According to ωB97X-D3(BJ), gaseous Co(C2Me2)(CO)(NO)⁻ (doublet, anion of: (2-butyne)(carbonyl)(nitrosyl)cobalt) has a carbonyl ligand Hirshfeld spin population of -0.10 and a Hirshfeld spin population on the nitrosyl ligand of 0.17.
At the ωB97X-D3(BJ) level, gaseous RhCp(CO)(PMe3)⁻ (doublet, anion of: carbonyl(cyclopentadienyl)(trimethylphosphine)rhodium) (remark: the ion is at best metastable) shows a carbonyl ligand Hirshfeld spin population of 0.20 and a Hirshfeld spin population on the PMe3 ligand of 0.10.